crystal; system; theory; remark; result
clean GaN(10-10) slab; "C atom (in C6O5W; bonded to O and W, and to N of the surface) of reacted W(CO)6 (split into C6O5W (on Ga and N) and O (on Ga)), adsorbed at a surface density of 1.01 × 10¹⁴ per cm²"; r2SCAN on r2SCAN+rVV10 geometries; "other products may be lower; less sure, as electrons probably drifted into a level that the hole pulls down"; "final-state Bader charge of C, including the core-hole charge 0.10 e; Bader electron gain ΔN of the adsorbate in response to core ionization (overestimates the transferred charge) 0.89"
hydroxylated (0001) surface of α-Al2O3 with OH coverages of 5.1 nm⁻² (terminal) and 5.1 nm⁻² (bridging); "C atom (in C3H9Si; bonded to 3 H and Si; one of 3 alike) of the adsorbed product of the step O-H* + SiMe3(NMe2) → O-SiMe3* + HNMe2, adsorbed at a surface density of 0.73 × 10¹⁴ per cm²"; r2SCAN on r2SCAN+rVV10 geometries; the product may have lower forms; "atoms-in-molecules (AIM) charge on C in the ground state -0.74 e; final-state Bader charge of C, including the core-hole charge -1.39 e; Bader electron gain ΔN of the adsorbate in response to core ionization (overestimates the transferred charge) 0.07; range of initial-state C 1s core-level shifts among like atoms (max − min) 0.41 eV"
adsorbate-free Rh(111); "C atom (bonded to 3 H and O; one of 4 alike) of intact adsorbed Ti(OMe)4, adsorbed at a surface density of 1.01 × 10¹⁴ per cm²"; r2SCAN on r2SCAN+rVV10 geometries; -; "atoms-in-molecules (AIM) charge on C in the ground state 0.46 e; final-state Bader charge of C, including the core-hole charge -0.60 e; Bader electron gain ΔN of the adsorbate in response to core ionization (overestimates the transferred charge) 0.52; range of initial-state C 1s core-level shifts among like atoms (max − min) 0.27 eV"
clean In0.5Ga0.5As(110) slab; "C atom (bonded to 3 H and N; one of 4 alike) of intact adsorbed SiMe2(NMe2)2, adsorbed at a surface density of 0.69 × 10¹⁴ per cm²"; r2SCAN on r2SCAN+rVV10 geometries; the alloy is an ordered stand-in; "atoms-in-molecules (AIM) charge on C in the ground state 0.32 e; final-state Bader charge of C, including the core-hole charge -0.74 e; Bader electron gain ΔN of the adsorbate in response to core ionization (overestimates the transferred charge) 0.12; range of initial-state C 1s core-level shifts among like atoms (max − min) 0.37 eV"